crystal & symmetry & system & theory & remark & result \\
\hline
MgLa2FeO6 & C2/m & - & PET-OMat-S (machine-learned potential) & - & K0 115 GPa \\
Sn2Hg2SeTe3 & I4/mmm & - & r2SCAN & - & volume per atom 28.9 Å³ per atom \\
Hg₂Pb₃S₄Se & I4̄m2, tetragonal & - & LDA & doubtful: it includes the strain energy of another functional's geometry & heat of formation -0.29 eV/atom \\
Mg₃SSe₂ & Immm, orthorhombic & - & TPSS & doubtful & me* 0.31 m0 \\
AlB2-type BaGa2 & P6/mmm & - & PBEsol+SOC & - & density of states N(E) averaged over approximately EF ± 0.2 eV 0.678 states/eV per atom \\
Mo₃InO₉ & P6mm, hexagonal & - & PBEsol+DMFT & - & largest screened d-shell local moment in the paramagnetic phase 0.275 μB; instantaneous d-shell moment (maximum over sites) 1.572 μB; quasiparticle mass enhancement 1.372 \\
Au₅InF₈ & R3̄m, rhombohedral & - & MN15-L & - & density of states N(E) averaged over approximately EF ± 0.4 eV 0.650 states/eV per atom \\
Cs₂TlAlCl₆ & Fm3̄m, cubic & +0.75% biaxial strain in the (111) plane & HSE06 & - & volume per atom 32.1 Å³ per atom \\
Fe₄IrCuGe₂ & P4̄m2, tetragonal & - & PBEsol & - & net magnetic moment μ 1.05 μB/atom \\
InSbF₆ & R3̄, rhombohedral & on the lattice of InAsF6 & AM05 & - & hole conductivity effective mass (directional harmonic mean) 3.690 m0 \\
Li₆PO₅F & F4̄3m, cubic & - & HSE06 & - & lowest photon energy hν with α ≥ 10 μm⁻¹ 8.066 eV; optical reflectivity at a wavelength of 589 nm 3.768 %; refractive index at a wavelength of 589 nm 1.482; extinction coefficient k at 589 nm 0.000; refractive index at a wavelength of 193 nm 1.619; extinction coefficient k at 193 nm 0.000 \\
CuGaO₂ & Pna2₁, orthorhombic & -2.4% biaxial strain in the (010) plane & HSE06 & - & strain-induced change in total energy 5.388 meV per atom; average in-plane normal stress (+ tensile, − compressive) -3.238 GPa \\